Calculated properties

| compound | symmetry | system | functional | remark | surface energy [J/m2] |
|---|---|---|---|---|---|
| tetragonal TiW$_2$ | I4/mmm | (001) face, 19.0 Å film | r2SCAN+SOC | - | 4.58 |
| monoclinic FeAs$_4$ | C2/m | (001) face, 9.3 Å film | OFR2 | doubtful: it includes the strain energy of another functional's geometry | 1.31 |
| tetragonal BeGeAs$_2$ | I$\bar{4}$2d | (110) face, 11.4 Å film | DFT (PBEsol) | - | 0.94 |
| tetragonal Zr$_4$NiP | P4/mcc | (101) face, 8.1 Å film | HSE06 hybrid DFT | doubtful: it includes the strain energy of another functional's geometry | 1.81 |
| Ta4FeZn | P4/mcc | (101) surface, 7.8 Å film | DFT-LDA | doubtful: it includes the strain energy of another functional's geometry | 3.12 |
| PtIn2 | Fm-3m | (311) surface, 3.8 Å film | DFT (PBEsol) | - | 1.14 |
| Sc2Cu2Sn | P4/mbm | (100) surface, 3.5 Å film | r2SCAN+SOC | - | 1.47 |
| tetragonal PbSe$_2$ (lead diselenide) | I4/mcm | (100) face, 6.4 Å film | WC | doubtful: it includes the strain energy of another functional's geometry | 0.40 |
| ZrRhAs | P-62m | (10-10) surface, 11.5 Å film | HSEsol | doubtful: it includes the strain energy of another functional's geometry | 2.32 |
| YAuSi | P-6m2 | (11-20) surface, 4.3 Å film | HSE06 hybrid DFT | doubtful: it includes the strain energy of another functional's geometry | 1.46 |
| tetragonal Ti$_2$TaMn | P4/mmm | (110) face, 16.8 Å film | MACE-MPA-0 (machine-learned potential) | - | 1.95 |
| orthorhombic InAl$_2$NP$_2$ | Imm2 | (100) face, 3.8 Å film | SevenNet-0 (machine-learned potential) | - | 0.56 |